Simulation summary

Calculations on CoPd5Te in P4/mmm with r²SCAN yield a crystallographic density D_x of 10.28 g/cc, a decomposition energy (negative if stable) of 31 meV/atom, a crystal binding energy relative to isolated atoms of 4.08 eV/atom and an electronic density of states at the Fermi level N(E_F) of 0.34 per eV per atom. With r2SCAN+rVV10, we obtain for TlBaF5 in Pnma a crystallographic density D_x of 7.14 g/cc, a decomposition energy (negative if stable) of 25 meV/atom and a crystal binding energy relative to isolated atoms of 4.32 eV/atom. With r2SCAN+rVV10, we obtain for GaSe in P42/ncm a crystallographic density D_x of 5.37 g/cc, a decomposition energy (negative if stable) of 147 meV/atom and a crystal binding energy relative to isolated atoms of 3.39 eV/atom. Experimentally, GaSe (hexagonal) has a density of 5.03 g/cm³ (300 K). Calculations on zirconium digermanide in No. 70 with r²SCAN yield a crystallographic density D_x of 7.24 g/cc, a decomposition energy (negative if stable) of 90 meV/atom, a crystal binding energy relative to isolated atoms of 5.02 eV/atom and an electronic density of states at the Fermi level N(E_F) of 0.33 per eV per atom. Calculations on WRu40Si39 in I4/m with r²SCAN yield a crystallographic density D_x of 8.86 g/cc, a crystal binding energy relative to isolated atoms of 6.14 eV/atom and an electronic density of states at the Fermi level N(E_F) of 0.123 per eV per atom. With r²SCAN, we obtain for CaBe2P2 in P-3m1 a crystallographic density D_x of 2.49 g/cc, a decomposition energy (negative if stable) of -120 meV/atom and a crystal binding energy relative to isolated atoms of 4.15 eV/atom. With r²SCAN, we obtain for InZnV6 in No. 123 a crystallographic density D_x of 6.80 g/cc, a decomposition energy (negative if stable) of 39 meV/atom, a crystal binding energy relative to isolated atoms of 3.99 eV/atom and an electronic density of states at the Fermi level N(E_F) of 0.99 per eV per atom. Calculations on Mo3MgO6 in No. 7 with r2SCAN+U yield a crystallographic density D_x of 5.87 g/cc and a decomposition energy (negative if stable) of 57 meV/atom. With r²SCAN, we obtain for Sn4Pd4VHf3 in No. 215 a crystallographic density D_x of 9.93 g/cc, a decomposition energy (negative if stable) of 65 meV/atom, a crystal binding energy relative to isolated atoms of 5.04 eV/atom and an electronic density of states at the Fermi level N(E_F) of 0.12 per eV per atom. With r2SCAN+rVV10, we obtain for GeTeS4 in No. 1 a crystallographic density D_x of 3.47 g/cc, a decomposition energy (negative if stable) of 49 meV/atom, a crystal binding energy relative to isolated atoms of 3.30 eV/atom and an electronic density of states at the Fermi level N(E_F) of 0.06 per eV per atom. With r²SCAN, we obtain for Mn3CuLa4P3O4Te in No. 129 a crystallographic density D_x of 5.88 g/cc, a decomposition energy (negative if stable) of 8 meV/atom and a crystal binding energy relative to isolated atoms of 5.53 eV/atom. Calculations on Ge2SiS6 in Pna21 with r2SCAN+rVV10 yield a crystallographic density D_x of 2.99 g/cc, a decomposition energy (negative if stable) of 24 meV/atom and a crystal binding energy relative to isolated atoms of 3.98 eV/atom. Calculations on FeSb3O6 in No. 2 with r2SCAN+U+rVV10 yield a crystallographic density D_x of 5.23 g/cc and a decomposition energy (negative if stable) of 65 meV/atom. With r²SCAN, we obtain for In6Nb3Si in No. 12 a crystallographic density D_x of 7.19 g/cc, a decomposition energy (negative if stable) of 91 meV/atom, a crystal binding energy relative to isolated atoms of 4.01 eV/atom and an electronic density of states at the Fermi level N(E_F) of 0.51 per eV per atom. With r²SCAN, we obtain for Cu2FeMg in No. 1 a crystallographic density D_x of 6.39 g/cc, a decomposition energy (negative if stable) of 38 meV/atom, a crystal binding energy relative to isolated atoms of 3.60 eV/atom and an electronic density of states at the Fermi level N(E_F) of 0.45 per eV per atom. Calculations on BeAlAsTe in Pmn21 with r2SCAN+rVV10 yield a crystallographic density D_x of 4.39 g/cc, a decomposition energy (negative if stable) of 9 meV/atom and a crystal binding energy relative to isolated atoms of 3.82 eV/atom. Calculations on CuMg4O5 in I4/mmm with r²SCAN yield a crystallographic density D_x of 4.30 g/cc, a decomposition energy (negative if stable) of 38 meV/atom, a crystal binding energy relative to isolated atoms of 4.99 eV/atom and an electronic density of states at the Fermi level N(E_F) of 0.09 per eV per atom. Calculations on WNiCu2S5 in No. 11 with r2SCAN+rVV10 yield a crystallographic density D_x of 5.99 g/cc, a decomposition energy (negative if stable) of 48 meV/atom, a crystal binding energy relative to isolated atoms of 4.61 eV/atom and an electronic density of states at the Fermi level N(E_F) of 0.22 per eV per atom. With r²SCAN, we obtain for Cr6Si5 in No. 72 a crystallographic density D_x of 5.57 g/cc, a crystal binding energy relative to isolated atoms of 4.23 eV/atom and an electronic density of states at the Fermi level N(E_F) of 0.428 per eV per atom. Calculations on magnesium germanium arsenide in No. 33 with r2SCAN+rVV10 yield a crystallographic density D_x of 4.18 g/cc and a crystal binding energy relative to isolated atoms of 3.34 eV/atom. With r²SCAN, we obtain for ThCr2Si2-type Co2BaAs2 in No. 139 a crystallographic density D_x of 6.81 g/cc, a decomposition energy (negative if stable) of -16 meV/atom, a crystal binding energy relative to isolated atoms of 4.08 eV/atom and an electronic density of states at the Fermi level N(E_F) of 0.59 per eV per atom. Calculations on SbO5As in No. 19 (without spin polarization) with r2SCAN+rVV10 yield a crystallographic density D_x of 4.69 g/cc and a crystal binding energy relative to isolated atoms of 4.31 eV/atom. Calculations on Rh8Mn7S in No. 221 with r2SCAN+rVV10 yield a crystallographic density D_x of 9.34 g/cc, a decomposition energy (negative if stable) of 66 meV/atom, a crystal binding energy relative to isolated atoms of 4.99 eV/atom and an electronic density of states at the Fermi level N(E_F) of 0.57 per eV per atom. Calculations on Mn3MoTaSi in No. 186 with r²SCAN yield a crystallographic density D_x of 9.90 g/cc, a decomposition energy (negative if stable) of 41 meV/atom, a crystal binding energy relative to isolated atoms of 4.91 eV/atom and an electronic density of states at the Fermi level N(E_F) of 0.71 per eV per atom.